Simulation summary

According to r²SCAN + SOC, Hf4CrZn3 (space group P4/mmm) has an anisotropy constant K of -1.69 MJ/m³, a magnetic anisotropy ΔE of -1.5 meV per magnetic atom and a spin magnetization of 0.11 T.
At the r²SCAN+U level, SrCa5Mn4Ga2O16 (space group Pm) shows a bulk modulus of 152 GPa.
According to HSE06, LaMnO4 (space group P21/c) has a largest sphere-integrated Mn moment magnitude of 1.57 Bohr magnetons.
According to r²SCAN+U, BiZnFeO5 (space group P21/c) has a modulus of elasticity in shear of 35.5 GPa, a tensile modulus of 95.8 GPa, a Poisson coefficient of 0.35, a ρ of 6.17 g/cm3, an incompressibility K of 103 GPa and a universal anisotropy index A^U of 0.93.
According to r2SCAN, Ru2TaGe (space group I4/mmm) has an interband contribution to ε_2 at 0.5 eV of 1.9, an interband contribution to ε_2 at 0.75 eV of 2.7, an interband contribution to ε_2 at 1 eV of 5.7, an interband contribution to ε_2 at 1.25 eV of 7.0, an interband contribution to ε_2 at 1.5 eV of 13 and an interband contribution to ε_2 at 2 eV of 20.
At the r²SCAN+rVV10 level, AgBi3Se5 (space group C2/m) shows a heat of formation of -0.39 eV per atom.
According to r2SCAN, SrCuZn2Al (space group Imm2) has a nearest-neighbour bond length d(Cu–Al) of 2.49 Å, a nearest-neighbour bond length d(Cu–Zn) of 2.51 Å and a nearest-neighbour bond length d(Sr–Zn) of 3.26 Å.
At the HSE06 level, Ra3HgTa2O9 (space group P-3m1) shows a computed lowest direct bandgap of 4.99 eV, a computed band gap in the presence of spin-orbit coupling of 4.57 eV and a computed minimum vertical band gap in the presence of SOC of 4.78 eV.
At the r2SCAN level, RuIrZnGa (space group F-43m) shows a Ru 4d orbital occupancy per atom of 7.6, a Ru 4d-band center vs. E_F (occupied states) of -1.84 eV, an Ir 5d orbital occupancy per atom of 8.2, an Ir 5d-band center vs. E_F (occupied states) of -2.58 eV, a Zn 3d orbital occupancy per atom of 9.9 and a Zn 3d-band center vs. E_F (occupied states) of -7.02 eV.
According to r2SCAN, Zr2TiCu (space group P4/mmm) has a modulus of elasticity in shear of 47.9 GPa, a tensile modulus of 126 GPa, a Poisson coefficient of 0.31, a ρ of 6.51 g/cm3, an incompressibility K of 112 GPa and a universal anisotropy index A^U of 0.60.
At the r2SCAN level, EuPtH6 (space group R-3m) shows a Bader partial charge averaged over Eu sites of 1.60 e, a Bader partial charge averaged over Pt sites of 0.02 e and a Bader partial charge averaged over H sites of -0.27 e.
At the r2SCAN level, La5Zn4Sn (space group P4/mmm) shows a Sn 5s orbital occupancy per atom of 1.4, a Sn 5s-band center vs. E_F (occupied states) of -7.19 eV, a Sn 5p orbital occupancy per atom of 2.7 and a Sn 5p-band center vs. E_F (occupied states) of -1.95 eV.
At the r2SCAN level, Rb4OsO4 (space group I4/m) shows a ⟨μ_spin(Os)⟩ including induced moments of 2 Bohr magnetons.
According to r2SCAN, DyMoB4 (space group Pbam) has an electron effective mass m* of 0.53 m_0.
At the r2SCAN level, SrRh (space group P63/mmc) shows a modulus of elasticity in shear of 24.9 GPa, a tensile modulus of 65.4 GPa, a Poisson coefficient of 0.31, a ρ of 5.79 g/cm3, an incompressibility K of 55.3 GPa and a universal anisotropy index A^U of 1.5.
According to HSE06, Cs2AmF6 (space group P-3m1) has a computed energy gap of 3.44 eV.
According to r2SCAN, Y5Sn4 (space group Pnma) has a distance between nearest tin atoms of 3.04 Å and a nearest-neighbour bond length d(Y–Sn) of 3.07 Å.
According to r2SCAN, SrNp2S5 (space group P21/c) has a heat of formation of -2.05 eV per atom.
According to r²SCAN+U shifted to the HSE06 gap, CsMo2O2(PO4)(P2O7) (space group P2/c) has a RI (long-wavelength limit) of 1.78, an ε_inf of 3.16, a refractive index at 589 nm of 1.82, a birefringence Δn at long wavelengths of 0.110, a birefringence at a wavelength of 589 nm of 0.120 and an Abbe coefficient of 23.
According to r²SCAN+rVV10, BaRh (space group R-3m) has an unscreened Drude plasma energy of 2.49 eV, a smallest eigenvalue of the unscreened plasma frequency tensor of 1.46 eV, an energy of the lowest-lying plasmon of 6.94 eV, a fraction of incident sunlight absorbed by an opaque specimen of 53 %, a luminous transmittance of a 10 nm thick film of 35 % and a spectral width of the hyperbolic regime of 0.00 eV.
At the r²SCAN+rVV10 level, Rb3Np2PuS6 (space group C2/m) shows a ρ of 5.67 g/cm3.
At the r2SCAN level, Sc3TaRh12 (space group P4/mmm) shows a CIELAB lightness L* of 83, a color coordinate a* of 1, a b* (CIELAB color) of 10 and a CIE 1976 a,b chroma of 10.
At the r2SCAN level, SbB2O4F (space group P32) shows a Sb 5s orbital occupancy per atom of 1.7, a Sb 5s-band center vs. VBM (occupied states) of -5.71 eV, a Sb 5p orbital occupancy per atom of 1.4, a Sb 5p-band center vs. VBM (occupied states) of -3.86 eV, a B 2p orbital occupancy per atom of 1.0 and a B 2p-band center vs. VBM (occupied states) of -6.11 eV.
According to r2SCAN, Ni6Cu5Sb (space group P2/m) has a reflectance at a wavelength of 450 nm of 54 %, a reflectance at a wavelength of 550 nm of 59 %, a reflectance at a wavelength of 633 nm of 62 % and a reflectance at a wavelength of 650 nm of 63 %.